Calculated properties

- orthorhombic TaW3S8 (Pmm2, No. 25), under an applied pressure of 8 GPa: r2SCAN+D3(BJ) maximum distance from S to its first-shell neighbors 2.420 Å, ΔV/V_0 -9.854 %
- orthorhombic NiCu2Al (Cmmm, No. 65): PET-OMat-S (machine-learned potential) E_form -0.17 eV/atom
- monoclinic Ti6CN5 (C2/m, No. 12), +1.5% isotropic strain within the (100) plane: GGA-PBE volume 9.9 Å³/atom
- tetragonal Bi2Pd (I4/mmm, No. 139), -3.6% strain along the [110] axis, no transverse cell relaxation: PBE+D3(BJ) mean nearest-neighbor separation 2.913 Å, minimum first-shell distance around Bi 2.913 Å, maximum distance from Bi to its first-shell neighbors 2.981 Å
- hexagonal ordered Si1.5Ge1.5N4 (P-6, No. 174): r2SCAN+rVV10 calculated energy gap 3.72 eV
- trigonal In3GaAl2N6 (P3m1, No. 156): GGA-PBEsol unit-cell parameter a 3.325 Å, c-axis lattice parameter 32.75 Å, density 5.847 g/cm3, mean nearest-neighbor separation 1.978 Å
- monoclinic TiNbMoSi6 (P2, No. 3), +2.4% biaxial strain in (001), no Poisson relaxation: GGA-PBEsol mean nearest-neighbor separation 2.582 Å, minimum first-shell distance around Nb 2.637 Å, maximum distance from Nb to its first-shell neighbors 2.795 Å
- Ga4Se3S (P3m1): LDA (remark: doubtful: it includes the strain energy of another functional's geometry) E_form -0.57 eV/atom
- tetragonal Ti2Nb2Co5Ni (P4/mmm, No. 123), +1.5% [110] uniaxial strain: GGA-PBE volume 13.3 Å³/atom
- orthorhombic Fe3CoB2 (Fmm2, No. 42), -0.8% isotropic strain within the (010) plane: LDA unit-cell parameter a 4.056 Å, b-axis lattice constant 6.961 Å, c-axis lattice parameter 6.945 Å, density 8.405 g/cm3, mean nearest-neighbor separation 2.076 Å, minimum first-shell distance around B 2.028 Å
- orthorhombic TiMoCo (Ima2, No. 46), +1.2% isotropic strain within the (100) plane: GGA-PBEsol maximum distance from Mo to its first-shell neighbors 3.163 Å, out-of-plane strain normal to (100) -1.007 %
- tetragonal PbFeCO2 (P4/mmm, No. 123): LAK mean density of states in a window of roughly ±0.2 eV centred on E_F 0.128 states/eV per atom, spin polarization ratio near the Fermi energy 3.44 %, highest spin moment of any atom 3.168 μB